Computed values

crystal; symmetry; case; functional; result
orthorhombic TiSn2; Fddd, orthorhombic; -; r2SCAN+SOC; density of states within about 0.2 eV of the Fermi level 0.401 states/eV per atom
ZrAg5Ga; P4/mmm; -; hybrid DFT (HSE06); density of states within about 0.2 eV of the Fermi level 0.589 states/eV per atom
trigonal Hf2ZrSe2Te4; P3m1, trigonal; +1.6% uniaxial strain along [11-20]; r2SCAN+D3(BJ); "density of states within about 0.2 eV of the Fermi level 0.140 states/eV per atom; energy relative to the unstrained cell 1.988 meV/atom; uniaxial stress, positive in tension 1.379 GPa"
tetragonal Hf4N3; I4/mmm, tetragonal; on the lattice of Nb4N3; hybrid DFT (HSE06); density of states within about 0.2 eV of the Fermi level 0.353 states/eV per atom
tetragonal Hf2ZrAgN; P4/mmm, tetragonal; -; hybrid DFT (HSE06); density of states within about 0.2 eV of the Fermi level 0.338 states/eV per atom
trigonal ZnNbF6; P312, trigonal; at 5 GPa; rSCAN; density of states within about 0.2 eV of the Fermi level 1.357 states/eV per atom
tetragonal PtAgCu; I4mm, tetragonal; -; SOGGA11; density of states within about 0.2 eV of the Fermi level 0.414 states/eV per atom
rhombohedral InSi2; R-3m, rhombohedral; on the lattice of InGa2; OFR2; "density of states within about 0.2 eV of the Fermi level 0.479 states/eV per atom; mean Fermi velocity 7.802 10⁵ m/s"